Simulation summary

Q: What does optB88-vdW//rev-vdW-DF2 give for Cl/CoSi$_{2}$(110) adlayer system with atomic Cl on the mixed Co/Si termination (periodic surface cell of 1.21 square nanometres) (remark: not checked against measurements)?
A: The ΔE$_{f}$ per adsorbate at 0.8 nm^-2 vs. Cl$_{2}$(g), mean is -1.98 eV, the ΔE$_{f}$ per adsorbate at 3.3 nm^-2 vs. Cl$_{2}$(g), mean is -1.96 eV, the ΔE$_{f}$ per adsorbate at 4.9 nm^-2 vs. Cl$_{2}$(g), mean is -1.93 eV, the ΔE$_{f}$ per adsorbate at 6.6 nm^-2 vs. Cl$_{2}$(g), mean is -1.93 eV, the ΔE$_{f}$ per adsorbate at 8.2 nm^-2 vs. Cl$_{2}$(g), mean is -1.89 eV and the ΔE$_{f}$ per adsorbate at 9.9 nm^-2 vs. Cl$_{2}$(g), mean is -1.86 eV.

Q: What does optB88-vdW//rev-vdW-DF2 give for the N(CH$_{3}$)$_{2}$/C54-TiSi$_{2}$(131) adlayer (Si/Ti-terminated substrate, axes a < b < c) (periodic surface cell of 1.11 square nanometres) (remark: not checked against measurements)?
A: The integral formation energy per adsorbate at 0.9 nm⁻² coverage, vs. CH$_{4}$(g), NH$_{3}$(g) and H$_{2}$(g) is 0.57 eV, the integral formation energy per adsorbate at 1.8 nm⁻² coverage, vs. CH$_{4}$(g), NH$_{3}$(g) and H$_{2}$(g) is 0.55 eV, the integral formation energy per adsorbate at 2.7 nm⁻² coverage, vs. CH$_{4}$(g), NH$_{3}$(g) and H$_{2}$(g) is 0.53 eV, the integral formation energy per adsorbate at 3.6 nm⁻² coverage, vs. CH$_{4}$(g), NH$_{3}$(g) and H$_{2}$(g) is 0.68 eV, the integral formation energy per adsorbate at 4.5 nm⁻² coverage, vs. CH$_{4}$(g), NH$_{3}$(g) and H$_{2}$(g) is 0.84 eV and the integral formation energy per adsorbate at 5.4 nm⁻² coverage, vs. CH$_{4}$(g), NH$_{3}$(g) and H$_{2}$(g) is 1.05 eV.

Task: estimate the optB88-vdW//rev-vdW-DF2 result for an adlayer of TiCp on Al-terminated γ-TiAl(110) (periodic surface cell of 1.37 square nanometres) (remark: not checked against measurements; at best metastable in rev-vdW-DF2).
Answer: average formation energy per adsorbate with respect to solid Ti, CH$_{4}$ gas and H$_{2}$ gas, 5.1 adsorbates/nm² 4.79 eV

Task: estimate the r²SCAN+rVV10//rev-vdW-DF2 result for cobalt adatoms on the (0001) face of cobalt (periodic surface cell of 0.85 square nanometres) (remark: not checked against measurements; lies above a mixture of thinner and denser layers in rev-vdW-DF2; its magnetic state may differ from rev-vdW-DF2's).
Answer: E$_{form}$ per adsorbate (mean, 9.4 nm⁻², μ_Co = bulk Co) 0.50 eV, E$_{form}$ per adsorbate (mean, 11.8 nm⁻², μ_Co = bulk Co) 0.43 eV, E$_{form}$ per adsorbate (mean, 14.1 nm⁻², μ_Co = bulk Co) 0.30 eV and E$_{form}$ per adsorbate (mean, 16.5 nm⁻², μ_Co = bulk Co) 0.20 eV